Simulation summary

Task: estimate the HSE06 hybrid DFT result for Pb5SSe4 (P-1).
Answer: cell length a 4.334 Å, unit-cell edge length b 7.506 Å, lattice parameter c 9.693 Å, D_calc 7.984 g cm⁻³, avg. NN distance rNN 3.040 Å and average bond length from S to its 6 closest atoms 3.014 Å

Task: estimate the AK13 result for selenium on the sulfur site (SeS) in trigonal Ba2SH2 (P-3m1) (site fraction 1/6).
Answer: calculated maximum bandgap in the neighbourhood of the Fermi energy 4.650 eV and calculated HOMO-LUMO gap 4.650 eV

Task: estimate the r2SCAN meta-GGA result for a neutral Si vacancy in a sheet of YSiTe3 (40-atom cell).
Answer: thickness d from the bottommost to the topmost atom 3.921 Å, average nearest-neighbor outward relaxation at the defect site -0.541 Å and largest displacement magnitude among host-lattice atoms 1.509 Å

Task: estimate the DFT (PBEsol) result for Si substituting for Ge in CuIrGeS4 (Imma) (1 in 4).
Answer: energy of substitution -0.88 eV

Q: What does r²SCAN+SOC give for tetragonal LaIrPdAs2 (P4/nmm)?
A: The density of electronic states g(E) within roughly 0.4 eV on either side of the Fermi level is 0.423 states/eV per atom.

Q: What does HSE06 hybrid DFT give for the orthorhombic GaAlAs2 (1 0 0) surface (Imm2) (9.3 Å slab) (remark: doubtful: this k-mesh is coarse for a metal)?
A: The VBM depth below vacuum is 4.94 eV.

Q: What does r2SCAN meta-GGA give for tetragonal BaAu2GaAl (I-4m2)?
A: The volume is 23.3 Å³/atom.

Task: estimate the SCAN result for a neutral vacancy on the gallium sublattice (VGa) (site 2 of 3) in triclinic Ga3Al3PAs5 (P1) (24-atom supercell, elemental reference states) (remark: doubtful: it includes the strain energy of another functional's geometry).
Answer: defect formation enthalpy ΔHf 3.51 eV

Q: What does r2SCAN meta-GGA give for nickel on the copper site (NiCu) in stannite-type Cu2CdSnTe4 (site fraction 1/8) (remark: doubtful: the moment doesn't fit the electron count, so bands are partly filled on this k-mesh)?
A: The net spin magnetisation per cell is 0.778 μB and the maximum atom-resolved spin moment is 0.567 μB.

Q: What does HSE06 hybrid DFT give for the (11-20) surface of Cd2Zn3S3Se2 (R3m) (6.0 Å film)?
A: The avg. NN distance rNN is 2.382 Å, the height difference between the highest and lowest nuclei in the film is 4.726 Å and the shortest interatomic distance is 2.267 Å.

Q: What does HSE06 hybrid DFT give for niobium on the tungsten site (Nb_W) in tetragonal WVO4 (P-42_1m) (12.5% Nb doping)?
A: The maximum atom-resolved spin moment is 1.853 μB.

Q: What does optB88-vdW give for monoclinic NaSbSeS (P2/m)?
A: The optical transition energy (median) is 3.217 eV.